CrCo5 in P-62m was studied in DFT (PBEsol) (remark: doubtful), where its N(E) within ~0.2 eV of EF equals 1.048 states/eV per atom, its spin polarization near EF equals -20.67 % and its largest local magnetic moment (spin contribution) equals 1.293 μB. β-molybdenum monoboride (under uniaxial strain of +1.6% in the [010] direction, other dimensions fixed) was studied in AM05 (remark: doubtful: the k-mesh, or the interpolation on it, may be too coarse), where its N(E) within ~0.2 eV of EF equals 0.481 states/eV per atom and its mean Fermi speed equals 5.558 10⁵ m/s. A 2D slab of MoNbS₄ was studied in DFT-LDA, where its N(E) within ~0.2 eV of EF equals 0.508 states/eV per atom. Within revTPSS, In₃Rh₂Ru in P4/mmm is found to have a N(E) within ~0.2 eV of EF of 0.355 states/eV per atom. Within r2SCAN meta-GGA, Cu₆GaSb in Pmm2 is found to have a N(E) within ~0.2 eV of EF of 0.259 states/eV per atom. Within DFT (PBEsol), Al2B3As3Sb2 in Imm2 (+1% uniaxial strain along [010]) is found to have a N(E) within ~0.2 eV of EF of 0.223 states/eV per atom, an E_strained − E_unstrained of 0.641 meV atom⁻¹ and a uniaxial normal stress (compression negative) of 0.982 GPa. Within DFT-LDA, InTe in Fm-3m (+1% uniaxial strain along [110]) is found to have a N(E) within ~0.2 eV of EF of 0.435 states/eV per atom, a mean Fermi speed of 10.64 10⁵ m/s, an E_strained − E_unstrained of 0.383 meV atom⁻¹ and a uniaxial normal stress (compression negative) of 0.456 GPa. Within HSE06 hybrid DFT, AuAg2Sn4 in C2/m (-3% biaxial strain in the (001) plane) is found to have a N(E) within ~0.2 eV of EF of 0.327 states/eV per atom. NiSi2 in Fm-3m (-1.5% biaxial strain in the (001) plane) was studied in DFT (PBEsol), where its N(E) within ~0.2 eV of EF equals 0.296 states/eV per atom, its mean Fermi speed equals 6.517 10⁵ m/s and its average in-plane stress (tensile positive) equals -2.047 GPa. CoRu8 in I4/mmm (on the lattice of CoNi8) was studied in DFT (PBEsol), where its N(E) within ~0.2 eV of EF equals 0.789 states/eV per atom. Mo₃Ru₂ in R3̄m was studied in LAK, where its N(E) within ~0.2 eV of EF equals 0.746 states/eV per atom. Within HSE06+D3(BJ), Se₂SnTe₂Zr in Cm (-1.2% isotropic strain within the (100) plane) is found to have a N(E) within ~0.2 eV of EF of 0.162 states/eV per atom. Within DFT (PBEsol), Pd₃Se₄ in C2/m (under uniaxial strain of -1.5% in the [100] direction, other dimensions fixed) is found to have a N(E) within ~0.2 eV of EF of 0.441 states/eV per atom, an E_strained − E_unstrained of 1.707 meV atom⁻¹ and a uniaxial normal stress (compression negative) of -1.942 GPa. Within DFT-LDA, Ni₂PdRhSn₂ in P4mm is found to have a N(E) within ~0.2 eV of EF of 0.480 states/eV per atom. Within HISS+SOC, FeIrSi₂Y in I4̄m2 (+1% isotropic strain within the (001) plane) is found to have a N(E) within ~0.2 eV of EF of 0.258 states/eV per atom, an E_strained − E_unstrained of 3.519 meV atom⁻¹ and an average in-plane stress (tensile positive) of 3.616 GPa. Within HSE12s, Zr2WAl2 in P4/mbm (on the lattice of Zr2WSi2) is found to have a N(E) within ~0.2 eV of EF of 0.519 states/eV per atom.